{"compound": "vacant O site at the 180° domain wall lying in the (010) plane of the polar o-phase (Pca2₁) of HfO₂", "system": "with the tetragonal pattern kept and the polar layers in register, at -1% biaxial strain across the polar axis, charge 0, defect at (0.25, 0.75, 0.25) of the non-polar parent's cell, 3-fold O site, one defect per 53 Å² of wall, wall moving with oxygen staying in its cation tetrahedron", "method": "LDA on r²SCAN+rVV10 geometries", "remark": "not checked against measurements; may be far too low, as this method favours a form midway through the step", "activation energy for the domain wall to step through the defect (easier direction) [eV]": 0.061, "energy barrier for the DW to step through the point defect, hard direction of motion [eV]": 0.062, "barrier to domain-wall motion in the defect-free reference, same wall area [eV]": 0.128}
{"compound": "Ti replacing Ga at the 180° (21-30) DW in wurtzite-phase GaN", "system": "kinked IDB*, kink spacing 2½ cells, migrating by kink motion, charge state +1, one defect per 87 Å² of wall", "method": "r²SCAN+rVV10", "remark": "not checked against measurements; uncorrected for its images' field, which can attract the wall", "activation energy for the domain wall to step through the defect (easier direction) [eV]": 0.882, "energy barrier for the DW to step through the point defect, hard direction of motion [eV]": 0.884, "highest overall energy barrier for domain-wall motion past the defect in the easier direction [eV]": 1.325, "ΔE_barrier for the DW to pass the defect, overall, harder direction [eV]": 1.325}